{"formula": "H-terminated Si(001)-(2×1) stepped surface whose SB step edges are not rebonded", "case": "reaction H* + H* → H2(g) (recombinative desorption) at two neighbouring atoms of a step's edge (Ge-H and Ge-H), 4.73 nm² cell", "xc": "HSE06-D3(BJ)//r2SCAN+rVV10", "remark": "r2SCAN+rVV10 missed its lab check on barriers; a spin crossing wasn't calculated; a state with two lone dangling bonds may have a lower, spin-polarized form; includes a rearrangement after desorption", "energetic span δE, max(Ej − Ei) with state j after state i, desorption included [eV]": 1.92}